DFT results

Task: estimate the r²SCAN result for a Zn atom (bonded to 4 O at 1.90 to 2.02 Å) in InGaZnO<sub>4</sub> in a low-density amorphous state at 5.24 g/cm³ (melt-quench model no. 7, without defects) (remark: such values missed their lab check; a learned potential made the glass).
Answer: ⁶⁷Zn quadrupolar coupling constant C_Q 18.1 MHz and asymmetry parameter η of the electric field gradient tensor 0.24